We ran HSE06 on r2SCAN+rVV10 geometries on Pca2_1 ZrO2:(Y,Si) with 12.5% Y and 6.25% Si on the cation sublattice and 3.12% charge-compensating V_O on the O sublattice (0 GPa, Zr26Y4Si2O62 quasirandom supercell, single configuration) (remark: not checked against measurements) and found that its computed energy gap (counting any defect levels) is 5.3 eV. When an ordered monolayer of the alcohol C12H26O (R-OH → RO* + H*, R = dodecyl, H* on a surface anion) on pristine (001) facet of monoclinic-phase WO3 (coverage 3.69 molecules nm⁻², 2 per surface cell) is calculated with rev-vdW-DF2 (remark: this kind of calculation missed its lab check; protons moved, so the layer isn't quite the equation's product), the adlayer thickness from the outermost atom of the uncoated surface to that of the adsorbates, disregarding hydrogen is 9.7 angstrom. We ran optB88-vdW//rev-vdW-DF2 on CCCHCCF2* → CCCHCCF* + F* on the Al-terminated θ-CuAl2(001) surface (remark: not checked against measurements) and found that its reaction energy for separately adsorbed reactants and products is -2.08 eV. When a free-standing (011) film of 8 cation layers cut from polar orthorhombic (Pca21) HfO2 (polar axis c, with 1 × (O added as a peroxide) on each face per 37 Å² cell) is calculated with HSE06 on r2SCAN+rVV10 geometries (remark: not checked against measurements; includes the effect of the field from its faces' net charge; it may have no barrier to the lower form; rough, as the bare film leaves this phase; only metastable), the peroxide formation energy per added O, referenced to the clean slab and O2 (negative = exothermic) is 1.205 eV. When a C atom (bonded to N and 3 C; C-N 1.46 Å, C-C 1.54 to 1.55 Å) of intact adsorbed W(NtBu)2(NMe2)2 on bare α-Al2O3(0001) (coverage 0.73 per nm²) is calculated with PBEsol ΔSCF on r2SCAN+rVV10 geometries (remark: its lab check passed, but had no case like this), the BE(C 1s) relative to E_vac of the surface prior to adsorption (single-line experimental calibration) is 292.32 eV. We ran r2SCAN+rVV10 on rock salt-type Al0.75Sc0.25N:In (16.7% of cations) (0 GPa, Al28Sc12In8N48 quasirandom supercell, single configuration) (remark: not checked against measurements) and found that its lattice parameter a is 4.283 angstrom. When the product complex of the gas-phase reaction MoCl5 + Si(OH)(NH2)3 → Mo(OSi(NH2)3)Cl4 + HCl (doublet; second reactant: a molecular model of a silanol on nitride; surface modeled: silicon nitride) is calculated with ωB97X-D3(BJ), the separation of the hydrogen and chlorine atoms between which the reaction forms a bond is 1.30 angstrom and the Mayer bond order of the H–Cl bond formed in the reaction is 0.92. When Mo–Br bond scission of MoBr* to Mo* + Br* over Mo(321) is calculated with harmonic transition-state theory on optB88-vdW//rev-vdW-DF2 (remark: the same calculation in rev-vdW-DF2 missed its lab check on barriers; no saddle, as the path falls straight to the products), the log10 of the forward rate constant in s⁻¹ at 200 °C is 11.6, the log10 of the forward rate constant in s⁻¹ at 300 °C is 11.7, the log10 of the forward rate constant in s⁻¹ at 400 °C is 11.8 and the log10 of the reverse rate constant in s⁻¹ at 300 °C, per site at unit coverages is 11.3. We ran HSE06 on Au_Si in beta-Si3N4 (P63/m, no. 176) (charge -2, spin 1/2, about C1 symmetry, nucleus: N with 3 Si at 1.72 to 1.75 Å, 4.65 Å from the atom with the most spin) and found that its smallest-magnitude principal value of the ¹⁴N hyperfine tensor is 3.99 MHz, its intermediate-magnitude principal value of the ¹⁴N hyperfine tensor is 4.07 MHz, its A(¹⁴N) principal value (largest in magnitude) is 7.51 MHz and its core contribution to A_iso(¹⁴N) is -1.01 MHz. We ran HSE06 on Au_i in low quartz (SiO2) (charge 0, spin 1/2, about C1 symmetry, nucleus: O with 2 Si at 1.61 to 1.71 Å, 2.51 Å from the atom with the most spin) (remark: this charge is never the stable one) and found that its p contribution to the site's PAW-sphere spin magnetisation is 0.117 electrons. We ran transition-state theory on rev-vdW-DF2//r2SCAN+rVV10 (no better than guessing on published processes) on the initial uptake of MoOCl4 after the inhibitor pyridine (100 Pa; a full layer wherever it stays) on bare Mo(110) versus amorphous SiO2 with 4.1 OH per nm² (precursor at 10 Pa) (remark: this method missed its lab check on sticking probabilities; first steps on ideal surfaces, not a film's selectivity; one patch of a glass that a learned potential made; the slab has a lower form; this approach missed its lab check on selectivity; uptake on Mo(110) may be too high) and found that its log10 of the ratio of the uptake rate on Mo(110) to that on SiO2 at 250 °C is 2.3 and its log10 of the ratio of the uptake rate on Mo(110) to that on SiO2 at 400 °C is 2.9. When the reaction HfCp(NMe2)3 → C11H22HfN3* + H* (by C-H scission; HfCp(NMe2)3 = (cyclopentadienyl)tris(dimethylamido)hafnium) at a full inhibitor layer of pyridine (bound by pyridine → C5H4N* + ½ H2; 4.7 per nm²) on bare Cu(111) surface (1.48 nm² periodic slab model) is calculated with r2SCAN+rVV10 (remark: not checked against measurements; a product has no bond to the surface, and might desorb; the inhibitors move aside, over an unknown barrier), the reaction energy before product desorption, relative to the separated reactants is 0.71 eV. We ran PBEsol on HSE06 geometries on Se_O in ZnGaInO4 (P2/m, no. 10) (Ga and Zn ordered in rows, charge +3, spin 1/2, on the O site with 1 Ga and 3 In at a mean 2.15 Å, about C1 symmetry, nucleus: In with 6 O at 2.15 to 2.27 Å, 3.2 Å from the atom with the most spin) (remark: this charge is never the stable one) and found that its ¹¹⁵In nuclear quadrupole coupling constant is 190 MHz and its net spin within the atom's Voronoi cell is -0.002 electrons. When an O atom (bonded to 2 In and 1 Ga at 1.86 to 2.14 Å) in amorphous 10:1:1 indium-gallium-zinc oxide (quenched, defect-free, sample ID 1) is calculated with r2SCAN (remark: such values missed their lab check; a learned potential made the glass), the ¹⁷O quadrupole coupling C_Q (eQV_zz/h) is 4.17 MHz and the EFG asymmetry parameter η is 0.35. When O-vacancy defect in an a-In-Zn-O film composition of In:Zn = 1:5 (atomic) (150-atom model no. 4) is calculated with DD-PBE0 + transition-state theory with r2SCAN prefactors (remark: a learned potential made the glass; not checked against measurements; the highest saddle's energy is only estimated), the log10 D (cm²/s) at 100 °C, q = +2 is -17.3, the log10 D (cm²/s) at 200 °C, q = +2 is -13.8, the log10 D (cm²/s) at 300 °C, q = +2 is -11.6 and the log10 D (cm²/s) at 400 °C, q = +2 is -10.0. We ran PBEsol on perovskite SrTiO3 with 2 N for O and 1 O vacancy in 8 formula units (lowest arrangement found, stress-free, space group P1, pseudocubic axes a ≤ b ≤ c) (remark: not checked against measurements; functionals disagree on whether it's polar; omits the quantum motion that keeps real SrTiO3 non-polar; includes local shifts around the defects) and found that its average polar shift of Ti in the a direction is 0.004 angstrom, its mean Ti polar displacement ⟨u_b⟩ is 0.002 angstrom and its average polar displacement of Ti along c is 0.062 angstrom.